{"formula": "orthorhombic NaSeCN", "sg": "Pnma, orthorhombic", "xc": "PBE", "theoretical density [g/cm³]": 2.43, "formation energy ΔEcp relative to the most competing phases [meV/atom]": 180, "cohesion energy [eV atom⁻¹]": 4.45}
{"formula": "trigonal CaZn2P2", "sg": "P-3m1, trigonal", "xc": "HSE06", "computed smallest valence-to-conduction band separation at the same k-point [eV]": 1.88, "theoretical density [g/cm³]": 4.01, "formation energy ΔEcp relative to the most competing phases [meV/atom]": -125}
{"formula": "monoclinic Cs2Hg3I6Br2", "sg": "Cm, monoclinic", "xc": "r2SCAN", "heat of formation [eV atom⁻¹]": -0.9}
{"formula": "orthorhombic Na3Be2Ge3As", "sg": "Cmcm, orthorhombic", "xc": "r²SCAN+rVV10", "theoretical density [g/cm³]": 3.46, "formation energy ΔEcp relative to the most competing phases [meV/atom]": 46, "cohesion energy [eV atom⁻¹]": 3.15}
{"formula": "triclinic NiMn2Cl6", "sg": "P-1, triclinic", "xc": "PBE", "magnetic moment [Bohr magnetons per atom]": 0.9}
{"formula": "tetragonal K2MnV2O7", "sg": "P-421m, tetragonal", "xc": "r²SCAN+U", "average volume per atom [Å3/atom]": 17}
{"formula": "rhombohedral ordered Ga0.8Al0.2As", "sg": "R3m, rhombohedral", "xc": "r2SCAN", "magnetic moment [Bohr magnetons per atom]": 0.0}
{"formula": "tetragonal Pb4SnTe5", "sg": "I4/mmm, tetragonal", "xc": "r²SCAN+rVV10", "average volume per atom [Å3/atom]": 34}
{"formula": "cubic BaPo", "sg": "Fm-3m, cubic", "xc": "an optimally tuned hybrid (PBE-based)", "short-range HFX fraction αSR (tuned) [%]": 44.2, "⟨r²⟩ − ⟨r⟩² of the Wannier function used for tuning [Å²]": 3.92}
{"formula": "tetragonal Fe2VO5", "sg": "P4122, tetragonal", "xc": "a study of an altermagnet's splitting in HSE06 (with r²SCAN+U's k-mesh correction)", "remark": "from a coarse k-mesh", "average altermagnetic splitting ⟨ΔE⟩ from HSE06 [eV]": 0.254}
{"formula": "Li5Sr4Mn2N8", "sg": "C2", "case": "metal: Li, role: anode", "xc": "r2SCAN", "average voltage vs. Li down to 0.05 V [V]": 0.45, "lithium storage capacity with a lower cutoff voltage of 0.05 V [mAh/g]": 150, "ΔV/V (Li half-cell, discharged to 0.05 V) [%]": 28}
{"formula": "monoclinic La2CrO6", "sg": "C2/c, monoclinic", "xc": "r2SCAN", "theoretical density [g/cm³]": 5.51, "formation energy ΔEcp relative to the most competing phases [meV/atom]": -101, "cohesion energy [eV atom⁻¹]": 6.19}
{"formula": "Cs2NaCeF6 elpasolite", "xc": "r2SCAN", "magnetic moment [Bohr magnetons per atom]": 0.1}
{"formula": "triclinic CuU3O10", "sg": "P-1, triclinic", "xc": "r2SCAN", "magnetic moment [Bohr magnetons per atom]": 0.0}
{"formula": "trigonal Na2Co3Sb2O7", "sg": "P3, trigonal", "case": "double counting: following, kelvin: 600", "xc": "PBEsol+DMFT at 600 K, paramagnetic", "paramagnetic bandgap Eg calculated with DMFT [eV]": 3.0, "maximum persistent local magnetic moment along one axis in the paramagnetic state (DMFT) [Bohr magnetons]": 2.8, "largest unscreened (instantaneous) local moment along one axis within DMFT [Bohr magnetons]": 2.87}
{"formula": "rhombohedral CsLaS2", "sg": "R-3m, rhombohedral", "xc": "r2SCAN", "theoretical density [g/cm³]": 4.24, "formation energy ΔEcp relative to the most competing phases [meV/atom]": -143, "cohesion energy [eV atom⁻¹]": 4.81}